We ran r²SCAN+rVV10 with HSE06 band edges on R-3c InBO3(10-11) on C2/c Ta2O5(100) and found that its valence band offset (InBO3 relative to Ta2O5) is 0.421 eV and its conduction band offset (InBO3 relative to Ta2O5) is 0.495 eV.